Computed values

Formula; System; Method; Remark; O-H distance in the transition state (breaking bond) [Å]; Magnitude of the transition state's imaginary frequency (rigid slab) [cm-1]; Net Bader charge on the adsorbate in the transition state [e]; Zero-point correction to the forward barrier [eV]
reaction OH* → H* + O* on Al/Cu-terminated θ-CuAl2(101); -; rev-vdW-DF2; -; 1.28; 1385; -1.58; -0.19
CH₃OH* → CH₃O* + H* on Mo(110) precovered with 1.8 CH₂CHCHCH₂/nm²; surface cell area 1.12 nm²; rev-vdW-DF2; the layer has a lower arrangement that the search missed; 1.18; 979; -0.37; -0.17
CH₃CH₂OH* → CH₃CH₂O* + H* on Ru(0001) with 3.1 Me-amd per nm²; 1.59 nm² cell, Me-amd: N,N'-dimethylacetamidinate; rev-vdW-DF2; -; 1.38; 1077; -0.42; -0.20